First-principles data

amorphous SiO2 surface with 4.1 OH nm⁻², etch step (*O)2Si(OH)2 + HF(g) + H2O(g) → (*O)SiF(OH)2 + *OH + H2O(g) (HF breaking the Si-O back bond, with H2O as the proton's relay), initial d(Si–O) = 1.60, 1.63, 1.64, 1.64 Å at one Si site, 1.45 nm² supercell
functional: RPBE//r²SCAN+rVV10
remark: r2SCAN+rVV10 missed its lab check on barriers; a better way to the gas may need less; one patch of a glass that a learned potential made; one site of one small amorphous model; the surface is metastable, as it has a lower form
largest cumulative energy rise from any state to a later one on the reaction and desorption pathway: 1.48 eV

orthorhombic HfO2 in #29, Sr substituting for Hf paired with Sr substituting for Hf, charge 0, spin 1, about C1 symmetry, nucleus: O with 1 O at 1.46 Å, 2 Hf at 2.09 to 2.56 Å and 2 Sr at 2.39 to 2.48 Å, part of the defect, 3.35 Å from the atom with the most spin
functional: r²SCAN on HSE06 geometries
remark: the electron may be partly the host's own; in a test radical the isotropic part was over 25% off the all-electron value
isotropic hyperfine parameter a for ¹⁷O: 0.22 MHz
electron–nuclear dipolar coupling constant T for ¹⁷O (A∥ = A_iso + 2T): -0.48 MHz

Cl-terminated Si(100)-(2×1) (one Cl per dimer atom), one impact of a neutral 25 eV Xe atom, normal incidence, impact parameter 1.91 Å to Si (1.2 Å below the top) and 0.14 Å to another Si (2.5 Å below the top), slab at 0 K
functional: r2SCAN
remark: not checked against measurements; not converged with the k-mesh; a longer run might end differently; one trajectory, not a mean
long-term energy change, relaxed Xe-bearing slab and sputtered species at rest, relative to the intact slab plus the free Xe projectile: 8.04 eV

EtCpH adsorbed on Al/Ru-terminated RuAl(110), EtCpH: 1-ethylcyclopentadiene
functional: detailed balance with unit sticking on optB88-vdW//rev-vdW-DF2
remark: the same calculation in rev-vdW-DF2 missed its lab check on binding energies
desorption rate constant at 200 °C, log10(k/s⁻¹): -2.7
desorption rate constant at 300 °C, log10(k/s⁻¹): 1.0
desorption rate constant at 400 °C, log10(k/s⁻¹): 3.6

sapphire (Al2O3), Mg substituting for Al paired with the H interstitial, net magnetization 1 μB (q = -1), 0 μB (q = -2), metastable geometry for q = -1
functional: HISS
remark: one charge is never the lowest (negative U); the pair isn't bound at some charges; from an extrapolated curve; such barriers missed their lab check, and real ones can be far lower
ΔE_b for hole capture, q = -2 (classical, from potential energy curves along the configuration coordinate): 1.26 eV

monoclinic ZrO2 in #14, Ge substituting for Zr paired with Y substituting for Zr, charge 0, spin 1/2, about C1 symmetry, nucleus: Zr with 7 O at 2.02 to 2.36 Å, 2.12 Å from the atom with the most spin
functional: HSE06
remark: a lower, rearranged state exists
quadrupole interaction constant eQV_zz/h for zirconium-91: -40.6 MHz
quadrupolar asymmetry parameter η_Q: 0.62
atomic spin population (Voronoi partitioning): -0.019 electrons
atomic s spin population ρ_s (PAW sphere): -0.003 electrons
p-projected spin magnetization within the atom's PAW sphere: -0.001 electrons
N_d↑ − N_d↓ in the atom's PAW sphere: -0.014 electrons

Ru(dmbd)(CO)3 adsorbed on Ru(10-15) precovered with 5.9 O per nm², 1.69 nm² cell, dmbd: 2,3-dimethylbutadiene
functional: rev-vdW-DF2
remark: the search may have missed a lower arrangement of the layer
d_min(Ru_ads-Ru_surf): 2.80 Å
d_min(C–Ru), adsorbate C to surface Ru: 1.97 Å
d_min(O–Ru), adsorbate O to surface Ru: 2.19 Å
maximum Ru–C bond distance in the adsorbate: 2.30 Å
longest C–C bond in the adsorbed species: 1.50 Å
maximum C–O bond distance in the adsorbate: 1.31 Å

bare θ-TaN(0001), ending in Ta, C atom (in C4H12NSi; bonded to 3 H and Si) of reacted SiMe2(NMe2)2 (split into C4H12NSi (on Ta) and C2H6N (on Ta)), adsorption density 1.12 nm⁻²
functional: r²SCAN on r²SCAN+rVV10 geometries
remark: the surface is metastable, as it has a lower form; other products may be lower
C Bader charge (ground state): -0.65 e